GGA-PBEsol predicts that ordered Mn2RuSi0.75Ge0.25 (#215) (remark: doubtful) has a density of 8.730 g/cm^3, an average nearest-neighbour interatomic distance of 2.480 Å, a lattice parameter a of 5.752 Å, an avg. distance from Si to its 8 NNs of 2.484 Å and an avg. distance from Ge to its 8 NNs of 2.512 Å.
GGA-PBEsol gives CuIr (P4/mmm) a density of 16.44 g/cm^3, an average nearest-neighbour interatomic distance of 2.627 Å, an avg. distance from Ir to its 12 NNs of 2.634 Å and an avg. distance from Cu to its 12 NNs of 2.634 Å.
GGA-PBEsol predicts that ordered Zn0.5Cd0.5O (#123) has a density of 7.505 g/cm^3, an average nearest-neighbour interatomic distance of 2.259 Å, an avg. distance from Cd to its 6 NNs of 2.264 Å and an avg. distance from Zn to its 6 NNs of 2.264 Å.
GGA-PBEsol predicts that PdCo3V3TiSi4 (#6) has a density of 6.668 g/cm^3, an average nearest-neighbour interatomic distance of 2.333 Å, a lattice parameter a of 6.003 Å, a b of 3.567 Å, a c lattice constant of 6.937 Å and a cell angle beta (conventional cell) of 91.16 deg.